amorphous GaZnO_x (Ga/Zn = 1/2), O atom (of a hydroxyl; neighbours Zn at 2.01 Å (which has 4 O), Zn at 2.04 Å (4 O), Zn at 2.05 Å (4 O); H at 0.969 Å; 0.97 Å from the defect) at interstitial H (charge +1; as a hydroxyl; nearest metals Zn at 2.4 Å, Zn at 2.5 Å, Zn at 2.6 Å, Zn at 3.2 Å and Zn at 3.2 Å), smeared by 1 eV, energy axis anchored to the peak position measured for ZnO by r²SCAN with half a core hole (remark: not checked against measurements; a learned potential made the glass) → cross section at the 1st of 3 maxima in the O K-edge NEXAFS spectrum 1.43 Mb, σ_peak (O K-edge, 2nd of 3 peaks) 0.84 Mb, σ_peak (O K-edge XAS, peak 3 of 3) 0.68 Mb
amorphous Ga-Zn oxide (Ga:Zn = 5:1), O atom (neighbours Ga at 1.82 Å (which has 4 O), Ga at 1.84 Å (4 O), Zn at 2.00 Å (4 O)), defect-free, quenched sample 7, 1 eV broadening, energy scale calibrated to ZnO's measured peak by r²SCAN with a full core hole (remark: not checked against measurements; a learned potential made the glass) → cross section at the 1st of 2 maxima in the O K-edge NEXAFS spectrum 1.27 Mb, σ_peak (O K-edge, 2nd of 2 peaks) 0.86 Mb
amorphous 1:4:1 indium-gallium-zinc oxide, O atom (of a hydroxyl; neighbours Ga at 1.87 Å (which has 5 O), Ga at 1.98 Å (5 O); H at 0.964 Å; 0.96 Å from the defect) at interstitial H (charge +1; as a hydroxyl; nearest metals Ga at 2.5 Å, Ga at 2.5 Å, Ga at 2.8 Å, Ga at 2.8 Å and In at 3.0 Å), smeared by 1 eV, energy axis anchored to the peak position measured for ZnO by r²SCAN with half a core hole (remark: not checked against measurements; a learned potential made the glass) → cross section at the 1st of 2 maxima in the O K-edge NEXAFS spectrum 1.46 Mb, σ_peak (O K-edge, 2nd of 2 peaks) 0.71 Mb
amorphous 2:2:1 indium-gallium-zinc oxide, O atom (of a hydroxyl; neighbours In at 2.32 Å (which has 6 O), In at 2.34 Å (5 O), In at 2.35 Å (6 O); H at 0.989 Å; 0.99 Å from the defect) at interstitial H (charge +1; as a hydroxyl; nearest metals In at 2.7 Å, Zn at 2.9 Å, In at 3.0 Å, Zn at 3.0 Å and In at 3.0 Å), smeared by 1 eV, energy axis anchored to the peak position measured for ZnO by r²SCAN with a full core hole (remark: not checked against measurements; a learned potential made the glass; includes a lasting rearrangement of the glass) → cross section at the 1st of 3 maxima in the O K-edge NEXAFS spectrum 0.68 Mb, σ_peak (O K-edge, 2nd of 3 peaks) 1.42 Mb, σ_peak (O K-edge XAS, peak 3 of 3) 0.53 Mb